DFT results

Crystal  Functional  Remark  Log10 of the forward rate constant in s⁻¹ (200 °C)  Log10 of the forward rate constant in s⁻¹ (300 °C)  Log10 of the forward rate constant in s⁻¹ (400 °C)  Log10 of the backward rate constant in s⁻¹ (300 °C, per site at unit coverages)
elementary step CCHCHCHC* + * → CHCHC* + CHC* on Ir(100)  harmonic transition-state theory on optB88-vdW//rev-vdW-DF2  the same calculation in rev-vdW-DF2 missed its lab check on barriers  1.1  3.3  4.8  2.1